DFT results

At the BEEF-vdW on rescaled rev-vdW-DF2 geometries level, atomic fluorine occupying a subsurface interstice of aluminum/scandium-terminated Al3Sc(111) (9 F adatoms per cell (10.3 nm⁻²), the most weakly bound one moved to its preferred site between 2.15 and 4.3 Å deep while the rest remain adsorbed) (remark: the same calculation in rev-vdW-DF2 missed its lab check on pure metals; reference state: metastable, as a structure with a displaced host atom lies lower) shows an energy relative to F on the surface of 2.24 eV.

According to r²SCAN on r²SCAN+rVV10 geometries, a Hf atom (in C7H12HfNO; bonded to O, N and 5 C, and to 2 O of the surface) of the adsorbed product of the step O-Hf(C5H5)(NMe2)2* + H2O → O-Hf(C5H5)(NMe2)(OH)* + HNMe2 (earlier: HfCp(NMe2)3 binds at O-H and loses NMe2 as HNMe2) on hydroxylated (-111) surface of monoclinic HfO2 with 2.3 terminal and 2.3 bridging OH groups per nm² (adsorbed at an areal density of 0.76/nm²) (remark: the product may have lower forms) has a Bader charge of Hf (ground state) of 2.40 e, a Bader charge of Hf (with the core hole, counting its charge) of 2.42 e and an adsorbate's gain of Bader electrons with the core hole (which overstates the charge transfer) of 0.38.